Simulation summary

[PBEsol] beta-Mg3As2 [P-3m1]: crystallographic density Dx = 3.520 g/cm3, avg. NN distance rNN = 2.665 angstrom, cell parameter a = 4.261 angstrom, unit cell dimension c = 6.684 angstrom, ⟨dNN⟩ (As site, 7-fold coordination) = 2.753 angstrom [experimental value: a = 4.26, c = 6.738 Å (hexagonal high-temperature modification); Mg3As2 (Mn2O3 type, Ia-3): density 3.148 g/cm³]
[r²SCAN] AgNi2Al [P3m1]: net spin moment = 0.27 μ_B/atom
[PBEsol] NbReS4, 2D sheet: avg. NN distance rNN = 2.387 angstrom, distance between the outermost atomic planes = 3.164 angstrom, cell parameter a = 5.485 angstrom, b = 6.342 angstrom, ⟨dNN⟩ (Nb site, 6-fold coordination) = 2.441 angstrom
[PBEsol] rhombohedral GaScO3 [R3c]: E_form = -2.74 eV per atom
[SevenNet-l3i5 (machine-learned potential)] trigonal Pb2SbAuTe5 [P3m1]: E_form = -0.20 eV per atom
[PBE] rhombohedral Al2NP [R3m]: mean atomic volume = 15.3 Å^3/atom
[LDA] orthorhombic Hf3VCN3 [Amm2], spin-paired calculation (remark: doubtful: it includes the strain energy of another functional's geometry): relative energy vs. FM start = -29.50 meV per V atom
[HSE06@PBE] SrCaHf2O6 [P4/mmm]: computed Eg (direct) = 5.895 eV
[TPSS] wurtzite AlSb [P63mc]: bulk elastic modulus = 52 GPa [experimental value: AlSb (zincblende, F-43m): bulk modulus 58.2 GPa]
[PBE] cubic LiPdAl2 [Fm-3m]: E_form = -0.63 eV per atom
[PBE] MgZnO2 [R-3m], +1.5% biaxial strain in the (0001) plane, other dimensions held: total energy per atom referenced to zero strain = 4.530 meV atom⁻¹, mean biaxial stress (tension positive) = 5.421 GPa
[LDA] hexagonal Zr4AlInN2 [P-6m2], cell parameters taken from Ti4AlInN2: computed bandgap energy = 0.00 eV